DFT results

Q: What does PBEsol on HSE06 geometries give for a Si–Ti defect pair (SiHf–TiHf) in ferroelectric orthorhombic hafnia (defect charge +1, electron spin 1/2, point symmetry ~C1) (remark: a lower, rearranged state exists; the electron may be partly the host's own)?
A: The spin population summed over all Hf atoms is -0.01 electrons, the spin population summed over all O atoms is 1.02 electrons, the spin population summed over all Si atoms is -0.01 electrons and the spin population summed over all Ti atoms is 0.00 electrons.

Task: estimate the r2SCAN on HSE06 geometries result for Sn on Hf's site in HfSiO4 [I41/amd] (charge -1, spin 1/2, about D2d symmetry) (remark: this charge is never the stable one).
Answer: spin population summed over all Hf atoms 0.02 electrons, spin population summed over all O atoms 0.51 electrons, spin population summed over all Si atoms 0.03 electrons and spin population summed over all Sn atoms 0.44 electrons

Q: What does HSE give for a Hf–vacancy defect pair (HfLa–VO) in A-lanthana (net charge -2, electron spin 3/2, O lattice position surrounded by 4 La atoms at distances averaging 2.39 Å, symmetry close to C_3v) (remark: the ground state is unsure)?
A: The spin population summed over all Hf atoms is 0.23 electrons, the spin population summed over all La atoms is 1.82 electrons and the spin population summed over all O atoms is 0.94 electrons.

Task: estimate the r2SCAN on HSE06 geometries result for a Sc–Ti defect pair (ScHf–TiHf) in ordered Hf<sub>0.5</sub>Zr<sub>0.5</sub>O<sub>2</sub> [Pc, No. 7] (ferroelectric orthorhombic phase with alternating (001) planes of Hf and Zr, q = 0, S = 1/2, near-C1 symmetry) (remark: a lower, rearranged state exists).
Answer: spin population summed over all Hf atoms 0.00 electrons, spin population summed over all O atoms 1.06 electrons, spin population summed over all Sc atoms -0.01 electrons, spin population summed over all Ti atoms -0.03 electrons and spin population summed over all Zr atoms -0.01 electrons

Q: What does DD-PBE0 on HSE06 geometries give for a Hf–O defect pair (Hf<sub>Zr</sub>–O<sub>i</sub>) in monoclinic zirconium dioxide [P2<sub>1</sub>/c, No. 14] (defect charge -1, electron spin 1/2, point symmetry ~C1) (remark: this charge is never the stable one)?
A: The spin population summed over all Hf atoms is -0.01 electrons, the spin population summed over all O atoms is 1.04 electrons and the spin population summed over all Zr atoms is -0.04 electrons.